First-principles data

| Formula | Symmetry | Method | V/N [Å^3/atom] |
|---|---|---|---|
| InSc | P4/mmm, tetragonal | r²SCAN | 22.3 |